Calculated properties

formula & space group & case & theory & remark & result \\
\hline
β-BiTaO₄ & - & - & DFT (LDA) & doubtful: it includes the strain energy of another functional's geometry & formation energy -2.59 eV per atom \\
Ca₄Bi₂Sb & I4̄2d & Va_Bi (q = 0), 28 atoms/cell & DFT-r2SCAN & - & mean outward shift of the defect site's first shell of neighbours 0.208 Å; largest shift of a host atom 0.280 Å \\